Within SevenNet-l3i5 (machine-learned potential), tetragonal Li2SrO2 (space group I4_1/amd) is found to have a lowest optical-branch frequency at the BZ center (negative for an imaginary mode) of -71.96 1/cm. W2VMo (space group Fm-3m) (on the lattice of Nb2VMo) was studied in r2SCAN, where its lowest optical-branch frequency at the BZ center (negative for an imaginary mode) equals 148.4 1/cm. Ga4AlN2As3 (space group R3m) (on the lattice of Ga4AlN2P3) was studied in r2SCAN+SOC, where its mean density of states in a window of roughly ±0.2 eV centred on E_F equals 0.079 states/eV per atom. Within MS0, cubic Rh7Ir (space group Fm-3m) is found to have a mean density of states in a window of roughly ±0.2 eV centred on E_F of 1.151 states/eV per atom.